Task: estimate the LDA result for ThCN in #12 (+2% biaxial strain parallel to (100)).
Answer: calculated Eg (direct) 2.062 eV

Q: What does PBE give for W7Nb in #115 (remark: doubtful)?
A: The electronic density of states near the Fermi level (within about 0.2 eV) is 0.463 states/eV per atom.

Q: What does PBEsol give for K6O2BrI in P4/mmm?
A: The harmonic average of the effective mass of holes over crystal directions is 1.242 m_e.

Task: estimate the PET-OMat-S+D3(BJ) (machine-learned potential) result for anatase HfO2 (sheared by +1.2% between the [110] and [001] axes).
Answer: E_strain 0.181 meV/atom and shear component of the stress tensor 0.327 GPa

Q: What does MACE-MPA-0 (machine-learned potential) give for ordered Zr0.25Ti0.75N in #12?
A: The atomic volume is 10.3 Å³/atom.

Task: estimate the optB88-vdW result for Pt3S2Se4 in #164 (+1.5% [11-20] uniaxial strain, lateral dimensions fixed) (remark: doubtful).
Answer: electronic density of states near the Fermi level (within about 0.2 eV) 0.165 states/eV per atom

Task: estimate the r2SCAN+D4 result for Li3SbS3 in #161 (remark: doubtful: it includes the strain energy of another functional's geometry).
Answer: formation energy from the elements -1.14 eV atom⁻¹

Task: estimate the r2SCAN+rVV10 result for Ga5AlSb6 in P3m1.
Answer: harmonic average of the effective mass of holes over crystal directions 0.096 m_e